methylated amorphous SiO2 with 2.8 Si-CH3/nm² and 1.4 OH/nm² (model of SiOCH), reaction O-H* + Ru(dmpd)2 → O-Ru(dmpd)* + Hdmpd (Ru(dmpd)2 = bis(2,4-dimethylpentadienyl)ruthenium), 1.45 nm² cell by rev-vdW-DF2//r2SCAN+rVV10 (remark: not checked against measurements; one patch of a glass that a learned potential made; the slab may have a lower form) -> reaction energy to the adsorbed products, relative to the separated reactants -0.49 eV, reaction energy including product desorption, relative to the separated reactants 0.98 eV, desorption energy E_des of the gas-phase product 1.47 eV
the reaction N2* → 2 N* on Mo(110) precovered with 5.3 CN per nm², 1.12 nm² cell by optB88-vdW//rev-vdW-DF2 (remark: not checked against measurements; the layer rearranges into a higher form than its reference, and a lower one may exist) -> energy of reaction with all species adsorbed separately -2.04 eV
amorphous Si3N4 with 4.3 NH2 and 4.3 NH per nm², reaction [C5H7O2]* + Mo(cht)(CO)3 → [C5H7O2]Mo(cht)(CO)2* + CO (Mo(cht)(CO)3 = tricarbonyl(cycloheptatriene)molybdenum) at a full inhibitor layer of acetylacetone (enol) (bound by Hacac + NH2* → C5H7O2* + NH3; 3.4 per nm²), 1.16 nm² cell by optB88-vdW//r2SCAN+rVV10 (remark: not checked against measurements; its edge-sharing tetrahedra may be unusually reactive; one patch of a glass that a learned potential made; the slab has a lower form) -> reaction energy to the adsorbed products, relative to the separated reactants 0.22 eV, reaction energy including product desorption, relative to the separated reactants 0.44 eV
the reaction NH3* → NH2* + H* on Rh(111) by optB88-vdW//rev-vdW-DF2 (remark: not checked against measurements) -> energy of reaction with all species adsorbed separately 0.19 eV